At the LAK on r2SCAN geometries level, O-doped InAlP2 (P4̅m2), 3.12% O_P, 6.8×10²⁰ cm⁻³ (ordered alloy, periodic array of neutral dopants, at the undoped r2SCAN lattice, no spin-orbit coupling) (remark: not checked against measurements) shows a shift of the valence band edge on doping (aligned at the host's cores) of -0.049 eV, a spectral weight kept by the valence band edge of 91 %, a share of the valence band edge on O of 0.7 %, a spin splitting of the valence band edge (minority minus majority) of 0.012 eV, a shift of the conduction band edge on doping (aligned at the host's cores) of 0.080 eV and a spectral weight kept by the conduction band edge of 86 %.